aqueous ligand substitution [WO2F2(H2O)2] + HF → [WOF3(OH)(H2O)] + H2O
functional: PBE0-D3(BJ)/SMD//B3LYP-D4 with no outer waters
remark: not checked against measurements, and ωB97M-V/SMD's mean absolute error on binding constants is 8.1 log units
logarithm of the equilibrium constant (log_10 K) at 25 °C: 3.3

SiO2/Si0.75Ge0.25(110) interface with the Si0.75Ge0.25 strained to Si, Si dangling bond (backed by three Si, a centre of the Pb family) near the interface, 0.9 Å into the Si0.75Ge0.25 from interface 1, total charge 0, reaction: Si• + H2O → Si-OH + H
functional: r2SCAN + harmonic transition-state theory
remark: one path at one site in one model; the bonds that change differ from those named; the released atom ends up bonded, not free; only H's modes are counted; no tunnelling; not checked against measurements
reverse-rate isotope ratio, H over D, at T = 125 °C: 2.8
reverse-rate isotope ratio, H over D, at T = 400 °C: 1.9

underdense amorphous InGaZnO4 of density 5.24 g/cm³, O atom (bonded to 2 In and 1 Zn at 1.93 to 2.15 Å), defect-free, quenched sample 3
functional: HSE06 on r2SCAN geometries
remark: such values missed their lab check; a learned potential made the glass
¹⁷O quadrupolar coupling constant C_Q: 4.80 MHz

5-layer stack of MoS2 in AbA CaC AbA BaB AbA stacking, sites lettered from the bottom, anions in capitals
functional: rev-vdW-DF2
remark: not checked against measurements
interlayer distance between the facing atomic planes of layers 1 and 2 from the bottom: 3.018 angstrom
interlayer distance between the facing atomic planes of layers 2 and 3 from the bottom: 3.017 angstrom
interlayer distance between the facing atomic planes of layers 3 and 4 from the bottom: 3.040 angstrom
interlayer distance between the facing atomic planes of layers 4 and 5 from the bottom: 3.042 angstrom

p(2×2)-O/Ir(111) (0.25 ML, fcc hollow), C atom (bonded to 3 H and Al; one of 2 alike) of intact adsorbed AlMe2(OiPr), coverage 0.98 per nm²
functional: PBEsol ΔSCF on r2SCAN+rVV10 geometries
remark: its lab check passed, but had no case like this; at best metastable, as a reacted form is lower
E_B(C 1s) (E_F = 0, calibrated to one experimental line): 282.47 eV

Al(Me-amd) adsorbed on Al/Co-terminated CoAl(110), Me-amd: N,N'-dimethylacetamidinate
functional: r2SCAN+rVV10//rev-vdW-DF2
remark: the same calculation in rev-vdW-DF2 missed its lab check; the slab's lower magnetic state isn't used
energy of formation from Al(s), CH4(g), NH3(g) and H2(g): 2.09 eV

orthorhombic NiSi in Pnma, Pt randomly substituted for Ni, 12.0 per 100 lattice sites, or 24% of the Ni sites
functional: GGA-PBEsol
r.m.s. atomic displacement √⟨u²⟩ relative to the lattice sites: 0.09 angstrom
largest principal strain against the perfect crystal at equal volume (in any cell, uncertain by up to 2 points): 0.2 %

cubic Rh in Fm-3m, suspended (111)-oriented film, 1.76 nm in thickness,, 8 atomic layers, 300 K, current along [1-21]
functional: PBEsol on rescaled r2SCAN geometries
remark: not checked against measurements; the relaxation wasn't fully converged; functionals differ widely on its moments
ballistic Landauer conductance per width: 39.6 G₀/nm
ballistic Landauer conductance per cross-sectional area G/A: 1.76 ×10¹⁵ S/m²
specific ballistic conductance (G/A) divided by its bulk value: 0.758
electrical conductivity normalized to the bulk value for the same constant relaxation time: 0.642

halfway point of 1/6[11-2] slip on the (111) plane in random fcc Al0.667Zn0.333, without segregation
functional: r²SCAN
remark: not checked against measurements
generalized stacking fault energy per unit area: 181 mJ/m²

amorphous InGaZnO_x (In/Ga/Zn molar ratio 2/1/1), O atom (bonded to 3 In at 2.09 to 2.14 Å), defect-free, quenched sample 3
functional: r²SCAN
remark: such values missed their lab check; a learned potential made the glass
¹⁷O quadrupolar coupling constant C_Q: 3.64 MHz
asymmetry parameter η of the electric field gradient tensor: 0.43

Y-doped tetragonal (P42/nmc) ZrO2 with Y on 6.25% of cation sites and compensating vacancies on 1.56% of O sites, clamped to the polar phase's (001) plane at +1% biaxial strain, in its own lowest orientation, one quasi-random Zr30Y2O63 cell
functional: r2SCAN+rVV10
remark: this method missed its lab check
ε_r^S (static, mean): 57.6
clamped static out-of-plane κ for a fourfold axis lying in the film plane: 73.3
minimum principal value of the static relative permittivity tensor at fixed strain: 19.8
intermediate principal static dielectric constant (strain-clamped): 65.5
largest principal static ε_r at constant strain: 87.6

dissociation of adsorbed Nb(CO)3 into adsorbed Nb(CO)2 and CO on the Si-terminated NbSi2(10-12) surface
functional: harmonic transition-state theory on r2SCAN+rVV10//rev-vdW-DF2
remark: the same calculation in rev-vdW-DF2 missed its lab check on barriers
log10 of the forward rate constant in s⁻¹ at 200 °C: 9.2
log10 of the forward rate constant in s⁻¹ at 300 °C: 9.8
log10 of the forward rate constant in s⁻¹ at 400 °C: 10.2
log10 of the reverse reaction rate per site in s⁻¹ at unit coverages and 300 °C: 9.3

fully strained (unrelaxed in-plane) epitaxial V layer on Co(0001)
functional: rev-vdW-DF2
remark: the same calculation in r2SCAN+rVV10 missed its lab check on wetting; a layer relaxed to another structure in this method
energy per film atom to move the first monolayer from on top of the substrate to just below its top layer: -0.34 eV

amorphous Si3N4 with surface densities of 4.3 NH2 and 4.3 NH per nm², reaction C6H5S* + H2 → PhSH + H* at a full inhibitor layer of benzenethiol (bound by PhSH + NH2* → C6H5S* + NH3; 3.4 per nm²), 1.16 nm² cell
functional: rev-vdW-DF2//r2SCAN+rVV10
remark: r2SCAN+rVV10 missed its lab check on layers' densities and losses; its edge-sharing tetrahedra may be unusually reactive; one patch of a glass that a learned potential made; the slab has a lower form
E_TS − E_IS, with the adsorbed state as initial state (IS): 2.14 eV
transition-state energy relative to the separated reactants: 2.07 eV
reaction energy with the products still adsorbed, referenced to the separated reactants: 0.28 eV
net reaction energy with reactants and products at infinite separation: 0.97 eV
by-product desorption energy: 0.69 eV

(Ca, Zr)-codoped w-AlN with Ca on 12.5% and Zr on 12.5% of cation sites, stress-free, one quasi-random Al36Ca6Zr6N48 cell, single domain
functional: r²SCAN
remark: not checked against measurements
second-order elastic constant C11: 295 GPa
second-order elastic constant C12: 136 GPa
second-order elastic constant C13: 115 GPa
second-order elastic constant C33: 241 GPa
second-order elastic constant C44: 92 GPa

clean TiN(100) surface, ordered monolayer of the phosphonic acid C18H39O3P (R-PO(OH)2 → RPO3* + H2, R = octadecyl), 4.48 molecules per nm², 2 per cell
functional: rev-vdW-DF2
remark: includes a rearrangement of the surface
n(gauche) for the tail bonds: 0 per cell
mean number of adsorbate–substrate bonds: 3 per molecule
average O–Ti bond length (molecule–surface): 1.97 angstrom